amorphous In-Ga oxide (In:Ga = 2:1), O atom (bonded to 1 In and 2 Ga; 2.52 Å from the defect) at an O vacancy holding two H (charge +2; as one H on metal and a hydroxyl; the missing O was bonded to 1 In and 2 Ga; nearest metals Ga at 2.0 Å, Ga at 2.1 Å, In at 2.4 Å, In at 3.0 Å and Ga at 3.7 Å)
functional: r²SCAN
remark: not checked against measurements; a learned potential made the glass; without the cell's charged background, about 0.2 eV higher per unit of positive charge; with the core hole its sign may differ
initial-state O 1s core-level binding energy shift relative to the O average in the defect-free film: 0.93 eV
O 1s BE shift (initial state only, same atom, defective minus pristine): 0.38 eV

a single Ru adatom on bare anatase TiO2(101)
functional: rev-vdW-DF2
remark: the same calculation in r2SCAN+rVV10 missed its lab check on barriers; the search for paths was incomplete; a saddle lies slightly off the traced path; it lies within the top layers, so is no ordinary adatom; assumes that the spin changes freely along the path
lowest hopping diffusion barrier: 1.417 eV
second-lowest directional hopping barrier for surface diffusion: 1.865 eV

step HF* → F* + H* on the Si-terminated TaSi₂(10-12) surface with a F precoverage of 19.6 nm⁻², 1.53 nm² surface supercell
functional: harmonic transition-state theory on r²SCAN+rVV10//rev-vdW-DF2
remark: the same calculation in rev-vdW-DF2 missed its lab check on clean surfaces' barriers; the layer has a lower arrangement that the search missed; the surface itself rearranges; counts from the reactant's rearranged layer; the top may be too high, as its layer is in a higher form than the reactant's; may include a further rebuilding of the surface; a lower path, on which other bonds change too, may exist
common logarithm of the reaction probability per surface collision from the gas phase at 300 °C, layer blocking not included: -17.6

cluster of 6 indium atoms on a silanized, (101)-oriented α-cristobalite SiO₂ substrate with 2.4 trimethylsilyloxy and 2.4 OH groups per square nanometre, no reaction with the surface
functional: r²SCAN+rVV10
remark: this method missed its lab check; may include a change of the surface itself
energy of the non-flat (heaped or upright) geometry referenced to the flat-lying geometry: -0.61 eV

breaking of the Si-O bond in a cluster model of SiO₂, Si(OH)₂F-OSi(OH)₃, on reaction with F⁻ in the aqueous phase, without additional explicit water molecules, etchant 1 mol L⁻¹, associative route
functional: ωB97M-V/C-PCM//B3LYP-D4
remark: this method missed its lab check; with so few waters the barrier may be far off
maximum Gibbs energy rise from the reactants or any minimum to a later transition state at 25 °C: 67.4 kJ/mol
decadic logarithm of the Eyring–Polanyi rate per bond in s⁻¹ at 25 °C with etchant at 1 mol dm⁻³: 1.0

amorphous Ta₅₀N₃₂O₁₈ with one added Ru atom, inserted into the largest voids, then relaxed, average over sites
functional: r²SCAN
remark: this method missed its lab check; a learned potential made the glass; an estimate, as the glass settled further at some sites; other atoms move most in some hops; the glass settled further at some sites; single hops understate the barrier to diffusion
transition-state solution energy for the easiest hop, relative to bulk ruthenium: 2.39 eV

Ru(CH₂CHCH₂)₂ + SiH₂Cl₂ → Ru(CH₂CHCH₂)₂(SiH₂Cl)Cl (gas phase, oxidative addition)
functional: ωB97X-D3(BJ)
remark: a species has a lower, rearranged form
Hirshfeld charge of the ruthenium atom in the product: 0.36 e

gallium antimonide GaSb (F-43m, #216), (111) coherent twin boundary, rotation twin, repeat distance 36 Å along the normal
functional: HSE06 on r²SCAN geometries
remark: not checked against measurements; a shift away from the gap comes only from the repetition
calculated narrowing of the energy gap Eg: -0.006 eV
valence band maximum relative to that of the perfect crystal: 0.004 eV
ΔEc relative to the perfect crystal (positive = higher in energy): 0.010 eV

hydroxylated α-Al₂O₃(0001) with a bridging OH density of 15.3 nm⁻², band of the scissor of CH2 bonded to two C (mixed with the antisymmetric deformation of CH3 bonded to C; one mode per cell) at the reacting site after the step O-H* + Si(nPr)Cl3 → O-Si(nPr)Cl2* + HCl, 1.4 nm² supercell
functional: r²SCAN+rVV10
remark: not checked against measurements; the product may have lower forms
IR intensity per cell with the field normal to the surface: 0.0 km/mol

Si(100)-(2×1), with one F on each dimer atom, one impact of a neutral 50 eV Ar atom, incident along the normal, aimed at a point 0.1 Å from the highest Si atom, on a line that passes 0.59 Å from F 1.5 Å above the top and 0.10 Å from Si at the top, slab at 0 K, depths below the host's highest atom, negative above it
functional: r²SCAN molecular dynamics
remark: one trajectory, not a mean
depth coordinate of the projectile at time 0.8 fs: -4.69 Å
depth coordinate of the projectile at time 5 fs: -4.04 Å
depth coordinate of the projectile at time 9.2 fs: -3.39 Å
depth coordinate of the projectile at time 13.6 fs: -2.75 Å
depth coordinate of the projectile at time 16.7 fs: -2.37 Å
depth coordinate of the projectile at time 19.1 fs: -2.14 Å

adsorbate-free Nb(110) surface, ordered monolayer of the phosphonic acid C18H39O3P (R-PO(OH)2 → RPO3H* + ½ H2, R = octadecyl), surface density 4.34 molecules per nm², 1 in each cell
functional: r²SCAN+rVV10 on rev-vdW-DF2 geometries
remark: not checked against measurements
reaction energy per molecule relative to the uncoated surface and gas-phase molecules (negative = favorable): -4.74 eV
substrate work function before coating: 4.67 eV

initially bare Pd(111), after adsorbing 7.6 F per nm², 0.79 nm² cell
functional: r²SCAN+rVV10
remark: a rebuilt layer, which a real surface needn't reach; from a provisional projection; its electronic state is in doubt; r2SCAN+rVV10's magnetism here may be an artefact
initial-state average ICOHP of the back bonds to Pd left unbroken, for surface Pd that gains 1 added F neighbours: -0.91 eV
mean ICOHP of the intact Pd–Pd back bonds after modification, for surface Pd bonded to 1 added F: -0.84 eV

gaseous AlH(OiPr), name: hydrido(isopropoxo)aluminium
functional: binary-encounter-Bethe (BEB) theory on G0W0 levels//ωB97X-D3(BJ)
remark: this method missed its lab check
maximum of the total ionization cross section σ_ion(E) for electron collisions: 14.2 Å²

InAs (110) surface, no adsorbates, etch step (*As)2(*AsF)InF → the surface without it + InF(g) (InF leaving; once the site has reacted with 1 F2), surface unit cell of 1.57 nm²
functional: r²SCAN+rVV10
remark: not checked against measurements; it's only for a move to another site
reaction energy to the adsorbed products, before desorption: 0.78 eV

PH₃ on clean GaP(110), coverage 0.80 × 10¹⁴ cm⁻², molecular state
functional: r²SCAN+rVV10
sum of the net atomic Bader charges over the adsorbate: 0.16 e
adsorption-induced change in vacuum level, ΔE_vac: -0.66 eV

aluminum nitride AlN (P6₃mc, #186), ordered C-for-Al substitution (1 per 8 Al sites), wurtzite, neutral Al₇CN₈ cell (Cm), shear on the (10-10) plane in the [-12-10] direction, other stresses relaxed
functional: HSE06 on r²SCAN geometries
remark: not checked against measurements; the cell distorts with no load, and only one orientation of that was followed; earlier instabilities weren't tested
ideal shear strength (estimated at the r2SCAN peak strain): 13.7 GPa

rutile GeO2 (P42/mnm), F on O's site next to Si on Ge's site, charge +1, C2v symmetry, atom: the defect's Si, with 5 O and 1 F as neighbours
functional: r²SCAN
single-atom spring constant k_max along the stiffest direction with all other atoms clamped: 34.6 eV/Å²
middle eigenvalue of the on-site force-constant matrix with all other atoms held fixed: 25.9 eV/Å²
self-force constant along the softest principal axis with the rest of the lattice frozen: 25.3 eV/Å²

Sn diffusion along the coincidence interface of Cu(111) with bcc Ta(110), matched at 14:10 surface cells, rotated by 10.2°, Ta strained by 3.1% and -2.7%
functional: r²SCAN
remark: this method missed its lab check; an idealized interface; may depend on the cell's width
energy barrier for migration along [-101] of the pair formed by Sn on a Cu site and a Cu vacancy: 1.36 eV
energy barrier for migration along [1-21] of the pair formed by Sn on a Cu site and a Cu vacancy: 1.36 eV

elementary step CH₃CH₂OH* → CH₃CHOH* + H* on Cl-covered Mo(110) with 8.9 preadsorbed Cl atoms per nm², 1.12 nm² surface supercell
functional: optB88-vdW//rev-vdW-DF2
remark: the same calculation in rev-vdW-DF2 missed its lab check on clean surfaces' barriers; the layer rearranges into a higher form than its reference, and a lower one may exist; an adsorbed state may be short-lived; only an estimate, as no saddle converged
Ea of the reverse step, with the products adsorbed apart as the reference: 0.04 eV

bare Ru(0001), surface Ru atom (bonded to 9 Ru, and to O of the adsorbate; level with the adsorbate-free surface's top heavy atom; one of 3 alike) beside intact adsorbed Ru(acac)3, coverage 0.63 per nm²
functional: r²SCAN on r²SCAN+rVV10 geometries
remark: partly dissociated, with a bond stretched by over 18%
ground-state QTAIM charge of Ru: 0.24 e
Bader charge on Ru in the core-hole state, including the charge of the hole: -0.07 e
range of initial-state Ru 3d5/2 core-level shifts among like atoms (max − min): 0.19 eV

non-crystalline In–Ga–Zn oxide with [In]:[Ga]:[Zn] = 3:1:2, metal atom (of those within 4 Å) whose 1s level changes most at interstitial H (charge +1)
functional: HSE06 on r²SCAN geometries
remark: such values missed their lab check; a learned potential made the glass; some sites aren't minima in HSE06; some sites include a lasting rearrangement of the glass
absolute ⁷¹Ga C_Q (mean of 7 sites where that metal is Ga): 17.5 MHz
⁷¹Ga QCC magnitude (C_Q), min. of 7 sites where the metal is Ga: 8.6 MHz
greatest absolute value of e²qQ/h (C_Q) for ⁷¹Ga among 7 such sites occupied by gallium: 27.6 MHz
1σ scatter in the magnitude of C_Q(⁷¹Ga) over 7 sites occupied by Ga: 6.9 MHz
mean absolute value of the quadrupole coupling C_Q of ⁷¹Ga at the 4 sites bonded to 4 O atoms: 16.8 MHz
mean absolute value of the quadrupole coupling C_Q of ⁷¹Ga at the 3 sites bonded to 5 O atoms: 18.4 MHz

inward migration of S at the Si-terminated t-WSi₂(112) surface, 1.2 S atoms/nm², from the lowest-energy site within 2.15 Å below the surface to the lowest-energy site at a depth of 2.15–4.3 Å
functional: RPBE on rescaled rev-vdW-DF2 geometries
remark: not checked against measurements; metastable, as a structure with a displaced host atom lies over 1 eV lower; a lower route may have been missed; the saddle leads to a state with a displaced host atom; not the effective barrier, as the route passes a lower minimum that would trap the atom
transition-state energy relative to the initial state, excluding zero-point energy: 2.11 eV

substitutional N on an O site near the amorphous HfO₂/amorphous InGaZn₄O₇ interface, 0.8 Å from interface 2 in a-InGaZn₄O₇, coordinated by 1 Hf, 1 In and 2 Zn
functional: HSE
remark: one site in one model; one charge is only metastable; the glass itself may hold the carrier; includes a wider rearrangement of the stack; not converged with the cell's size; this method missed its lab check
E(+4/+3) − EV, with EV of amorphous InGaZn₄O₇: 2.48 eV
E_CBM(a-InGaZn₄O₇) − ε(+4/+3): 0.00 eV
E(+4/+3) − EV, with EV of amorphous HfO₂: 2.50 eV
E_CBM(a-HfO₂) − ε(+4/+3): 3.06 eV

Cu at the coincidence interface of Rh(111) with N-terminated wurtzite AlN(000-1), substituting on the most open Rh site, one solute atom per 0.75 nm², matched at 4:3 surface cells, rotated by 30°, AlN strained by -0.1% and -0.1%
functional: r²SCAN
remark: not checked against measurements; an idealized interface, with no sites tried inside the AlN
E_seg relative to a substitutional site in bulk Rh (negative if bound): -0.51 eV

gas-phase protolysis B(CH3)3 + CH3C(O)OH → B(CH3)2(OC(CH3)(O)) + CH4
functional: transition-state theory with Eckart tunneling on PBE0-D3(BJ)//ωB97X-D3(BJ)
remark: the same calculation in ωB97M-V missed its lab check on rates
log₁₀ of the rate coefficient in cm³ molecule⁻¹ s⁻¹ at 100 °C in the high-pressure limit: -18.4
log₁₀ of the rate coefficient in cm³ molecule⁻¹ s⁻¹ at 200 °C in the high-pressure limit: -17.8
log₁₀ of the rate coefficient in cm³ molecule⁻¹ s⁻¹ at 300 °C in the high-pressure limit: -17.4
log₁₀ of the rate coefficient in cm³ molecule⁻¹ s⁻¹ at 400 °C in the high-pressure limit: -17.0

Zr(OH)₃–OZr(OH)₃ + H₃O⁺(aq) (Zr–O acid hydrolysis, ZrO₂ cluster model), 1 extra explicit H2O, etchant concentration 1 mol/L, hydrolytic mechanism
functional: r²SCAN-D4/SMD//B3LYP-D4
remark: this method missed its lab check; includes the metal's uptake of water; the metal may hold too few waters; with so few waters the separated reactants lie too high, so the etchant seems too reactive; forms with a further bridge, which can be much lower, were left out
transition-state Gibbs energy with respect to the separated reactants (Zr–O scission, 25 °C): -17.9 kJ/mol
ΔG(separated reactants → product complex) at 25 °C: -20.3 kJ/mol

non-crystalline In–Ga–Zn oxide with [In]:[Ga]:[Zn] = 2:1:2, O atom (bonded to 3 In and 1 Zn; 3.00 Å from the defect) at an O vacancy (charge +2; the missing O was bonded to 1 In, 1 Ga and 2 Zn; nearest metals Ga at 2.1 Å, Zn at 2.4 Å, In at 2.6 Å, Zn at 2.8 Å and In at 3.1 Å)
functional: LAK on r²SCAN geometries
remark: such values missed their lab check; a learned potential made the glass; includes a lasting rearrangement of the glass
C_Q(¹⁷O): 3.54 MHz

beta-Ga2O3 (C2/m), Ti on Ga's site, on the Ga site with 6 O neighbours at a mean 2.00 Å, net spin 0 μB at charge +1 and 1 μB at charge 0
functional: r²SCAN
remark: the host also self-traps holes; such barriers missed their lab check, and real ones can be far lower
Eb,p (classical, CC diagram, q = 0 before capture): 1.20 eV

an O vacancy holding two H in amorphous In-Zn oxide (In:Zn = 1:2), mean over sites
functional: HISS + transition-state theory with r²SCAN prefactors
remark: a learned potential made the glass; not checked against measurements
log10 of the hop rate (s⁻¹) for the lowest-barrier H jump between metal atoms, charge state 0, 100 °C: 3.2
log10 of the hop rate (s⁻¹) for the lowest-barrier H jump between metal atoms, charge state 0, 250 °C: 6.1
log10 of the hop rate (s⁻¹) for the lowest-barrier H jump between metal atoms, charge state 0, 400 °C: 7.7

amorphous ternary oxide containing indium and zinc in a mole ratio of 1 to 3, O atom (neighbours Zn at 1.95 Å (which has 4 O), Zn at 2.03 Å (5 O), Zn at 2.11 Å (4 O), In at 2.19 Å (5 O); 1.75 Å from the defect) at an O vacancy (charge +2; the missing O was bonded to 1 In and 2 Zn; nearest metals Zn at 2.2 Å, In at 2.2 Å, Zn at 2.2 Å, Zn at 2.5 Å and Zn at 2.8 Å)
functional: r²SCAN with half a core hole
remark: such values missed their lab check; a learned potential made the glass
change in oxygen K-edge X-ray absorption onset energy from that of the same atom without the defect: 0.07 eV
ΔE_centroid (O K-edge XAS, relative to the same atom without the defect): -0.67 eV

gaseous TiHCl, name: chlorohydridotitanium
functional: binary-encounter-Bethe (BEB) theory on G0W0 levels//ωB97X-D3(BJ)
remark: not checked against measurements
Maxwellian electron-impact ionization rate coefficient at Te = 2 eV: 3.9e-16 m³/s
Maxwellian electron-impact ionization rate coefficient at Te = 3 eV: 2.8e-15 m³/s
Maxwellian electron-impact ionization rate coefficient at Te = 5 eV: 1.6e-14 m³/s
Maxwellian electron-impact ionization rate coefficient at Te = 10 eV: 7.1e-14 m³/s

amorphous ternary oxide containing gallium and zinc in a mole ratio of 1 to 1, O atom (bonded to 1 Ga and 2 Zn; 2.35 Å from the defect) at an O vacancy holding one H (charge -1; as H on metal; the missing O was bonded to 2 Ga and 2 Zn; nearest metals Ga at 1.7 Å, Zn at 2.1 Å, Ga at 2.3 Å, Zn at 2.4 Å and Zn at 2.8 Å)
functional: r²SCAN
remark: not checked against measurements; a learned potential made the glass; it may ionize in a larger cell; metals trap two of the electrons; without the cell's charged background, about 0.2 eV higher per unit of positive charge; with the core hole its sign may differ
initial-state O 1s core-level binding energy shift relative to the O average in the defect-free film: -0.50 eV
O 1s BE shift (initial state only, same atom, defective minus pristine): -0.08 eV